Computed values

LaY4In5 (P4/mmm, no. 123), Zr-for-Y substitution (site 1 of 2), 1 in 16
functional: GGA-PBEsol
near-Fermi-level density of states (DOS, window half-width ≈ 0.4 eV): 0.635 states/eV per atom

Nb, substitutional As atom, 3.12% As
functional: HSE
near-Fermi-level density of states (DOS, window half-width ≈ 0.4 eV): 1.065 states/eV per atom

IrCu3 (P63/mmc), neutral C interstitial, 24-atom cell
functional: GGA-PBEsol
near-Fermi-level density of states (DOS, window half-width ≈ 0.4 eV): 0.738 states/eV per atom

LaAlGe (P-6m2, no. 187), neutral La-site vacancy, 24-atom cell
functional: GGA-PBEsol
near-Fermi-level density of states (DOS, window half-width ≈ 0.4 eV): 0.420 states/eV per atom

Ni3B2 (C2/m, no. 12)
functional: r²SCAN
near-Fermi-level density of states (DOS, window half-width ≈ 0.4 eV): 0.430 states/eV per atom

Ti2Sn (P6_3/mmc, no. 194)
functional: mBEEF
near-Fermi-level density of states (DOS, window half-width ≈ 0.4 eV): 0.839 states/eV per atom

TaAlCu4 (F-43m)
functional: r²SCAN
near-Fermi-level density of states (DOS, window half-width ≈ 0.4 eV): 0.684 states/eV per atom

Ti10Sn7 (P-31m), Hf substituting for Ti (14-fold site), 1 in 20
functional: r²SCAN+SOC
near-Fermi-level density of states (DOS, window half-width ≈ 0.4 eV): 0.809 states/eV per atom